Compound; Symmetry; System; Method; Remark; Result
Al3B2P3Sb2; R3m; at 4 GPa; revPBE; -; DOS within ~0.2 eV of EF 0.112 states/eV per atom
Sr2Zr2P3Cl3; Amm2; -; PBE; doubtful; DOS within ~0.2 eV of EF 0.103 states/eV per atom
C54 titanium digermanide; #70; under biaxial strain of -0.75% in the (001) plane; LDA; -; DOS within ~0.2 eV of EF 0.375 states/eV per atom
In₂GaAs₂Sb; #107; -; PBE; doubtful; DOS within ~0.2 eV of EF 0.575 states/eV per atom
TiMo₃CN₃; #156; +1.6% biaxial strain parallel to (0001), zero out-of-plane strain; PBEsol; -; "DOS within ~0.2 eV of EF 0.330 states/eV per atom; E_strain 12.19 meV/atom; direction-averaged in-plane stress σip (positive for tension) 12.16 GPa"
CuBiTe₂; #160; -; PBE+D3(BJ); -; DOS within ~0.2 eV of EF 0.308 states/eV per atom
Ag₆PAs; #123; -; PBE; -; DOS within ~0.2 eV of EF 0.343 states/eV per atom
FeNi3B2; Fmm2; +1.5% biaxial strain in the (100) plane; PBEsol; -; "DOS within ~0.2 eV of EF 0.810 states/eV per atom; spin polarisation in the vicinity of the Fermi level -28.86 %; highest spin moment of any atom 1.957 μ_B"